Compound, Case, Theory, Volume per cation site (at the transition state) [Å³], C/a ratio (at the transition state), Theoretical band gap (at the transition state) [eV]
"(Ga, Lu)-codoped w-AlN with Ga on 16.7% and Lu on 16.7% of cation sites", "zero pressure, single Al₃₂Ga₈Lu₈N₄₈ SQS realization, uniform (no nucleation or domain walls) switching through the layered hexagonal structure", r²SCAN+rVV10, 21.77, 1.288, 2.62